DFT results

Ga2SeS2 (Cc, #9) by DFT-r2SCAN -> mean Bader charge (Ga) 1.23 e, mean Bader charge (Se) -0.71 e, mean Bader charge (S) -0.88 e